Calculated properties

1. CCCC/ScSi(010) (Sc/Si-terminated, axis convention c < a < b): rev-vdW-DF2 (remark: this method missed its lab check) ΔE_form (ref. CH4(g) and H2(g)) 6.75 eV
2. Zr(CH3)* on Al-terminated D0₂₃ (tI16) ZrAl3(110): r2SCAN+rVV10//rev-vdW-DF2 (remark: the same calculation in rev-vdW-DF2 missed its lab check) formation energy w.r.t. Zr(s) + CH4(g) + H2(g) 0.33 eV
3. interstitial H at the interfaces of Si3N4 on both polar surfaces of GaN, 2.5 Å into the GaN from interface 2, the N face, (000-1), of GaN against Si3N4, bonded to 1 N at charge +1, bonded to 2 Ga at charge -1, Fermi level at the VBM of GaN, against H2 molecules: hybrid DFT (HSE06) (remark: one site in one model; not checked against measurements) formation energy for a defect charge of +1 -1.70 eV, formation energy for a defect charge of -1 4.47 eV
4. substitutional gallium (Ga_Al) near the interface in an amorphous Al2O3-on-In3GaZn2O8 stack, both layers amorphous, 1.2 Å into the amorphous Al2O3 from interface 2, at a site bonded to 4 O, Fermi level at the VBM of amorphous In3GaZn2O8, against α-Ga and fcc Al: hybrid DFT (HSE06) (remark: one site in one model; a hybrid's energy for a metal is a doubtful reference; not checked against measurements) formation energy for a defect charge of 0 2.83 eV
5. SiH3SiH2 adsorbed on Si-terminated tetragonal MoSi2(112) precovered with 2.4 (CH3)3CN per nm², 1.65 nm² cell: rev-vdW-DF2 (remark: this method missed its lab check on clean surfaces) ΔE_form (ref. SiH4(g) and H2(g)) -0.42 eV
6. atomic H adsorbed on Rh(211) precovered with 5.6 O per nm², 1.07 nm² cell: rev-vdW-DF2 (remark: this method missed its lab check on clean surfaces; the search may have missed a lower arrangement of the layer) formation energy w.r.t. H2 gas -0.44 eV, adsorption energy penalty vs. the clean surface (positive = weaker binding) 0.13 eV
7. SiH3 adsorbed on Ru/Si-terminated CsCl-type RuSi(110) precovered with 7.2 Cl per nm², 0.97 nm² cell: rev-vdW-DF2 (remark: this method missed its lab check on clean surfaces) ΔE_form (ref. SiH4(g) and H2(g)) -0.81 eV, adsorption energy penalty vs. the clean surface (positive = weaker binding) 0.53 eV
8. vacant oxygen site near the boundary between the Al2O3 overlayer and indium-terminated InP(001), 0.1 Å into the amorphous Al2O3 from interface 1, the upper cation-terminated (001) face of InP against Al2O3, at a site bonded to 1 Al + 2 In, Fermi level at the VBM of InP, against O2 molecules: HISS (remark: one site in one model; includes a wider rearrangement of the stack; not checked against measurements) formation energy for a defect charge of 0 4.66 eV, formation energy for a defect charge of -2 9.19 eV
9. rhodium aluminide in No. 221, Vac_{Al}⁰ center, element-rich limits at μi = μi(pure element) or where a vacancy formation energy reaches zero, other compounds neglected: RPBE on r2SCAN geometries (remark: not checked against measurements) E_f (Rh-rich) 0.00 eV, E_f (Al-rich) 1.59 eV
10. Ir(CO)(ads) on Ir(100): r2SCAN+rVV10//rev-vdW-DF2 (remark: the same calculation in rev-vdW-DF2 missed its lab check) reaction energy to form it from solid iridium and gaseous CH4, H2O and H2 1.57 eV
11. CH2CNCCH2 on the Co/Si-terminated (110) surface of CoSi2: r2SCAN+rVV10//rev-vdW-DF2 (remark: the same calculation in rev-vdW-DF2 missed its lab check) ΔE_form with CH4, NH3 and H2 gases as the energy reference 4.92 eV
12. NH adsorbed on Ru(10-15) precovered with 8.9 NH per nm², 1.35 nm² cell: rev-vdW-DF2 (remark: this method missed its lab check on clean surfaces; the layer rearranges into a higher form than its reference, and a lower one may exist) ΔE_form (ref. NH3(g) and H2(g)) 0.19 eV, adsorption energy penalty vs. the clean surface (positive = weaker binding) 0.89 eV
13. fluorine substituting for oxygen in amorphous indium gallium oxide with In:Ga = 1:1, O site originally coordinated by Ga (1.83 Å) and two In (2.09, 2.10 Å), EF at the CBM, referenced to ½F2 and ½O2: HSE06 (relaxed in HSE06) (remark: a learned potential made the glass; not checked against measurements; one site in one model; includes a lasting rearrangement of the glass) energy of formation for charge state +1 -0.94 eV
14. interstitial Cl in amorphous In-Ga-Zn oxide (In:Ga:Zn = 1:4:1), at a site where it rests at charge -1 as a chloride ion, with Cl bonded to Zn at 2.24 Å, Zn at 2.50 Å, Fermi level at the conduction band minimum, against ½Cl2: DD-PBE0 (remark: a learned potential made the glass; not checked against measurements; one site in one model) energy of formation for charge state -1 -2.31 eV
15. chlorine substituting for oxygen in amorphous gallium zinc oxide with Ga:Zn = 1:2, on a threefold O site with Ga (1.86, 1.88 Å) and Zn (1.96 Å) neighbors in the defect-free host, Fermi energy at the conduction band edge, with respect to ½Cl2 and ½O2: DD-PBE0 (remark: a learned potential made the glass; not checked against measurements; one site in one model; includes a lasting rearrangement of the glass) energy of formation for charge state +1 2.90 eV, energy of formation for charge state -1 2.67 eV
16. SiH2Cl on the N(CH3)2-modified NbSi2(10-12) slab (silicon termination, initial N(CH3)2 surface density 3.9 per nm²), slab cell with a surface area of 1.53 nm²: optB88-vdW//rev-vdW-DF2 (remark: the same calculation in rev-vdW-DF2 missed its lab check on clean surfaces) ΔE_form with SiH4, HCl and H2 gases as the energy reference -1.35 eV, adsorption energy penalty vs. the clean surface (positive = weaker binding) 0.25 eV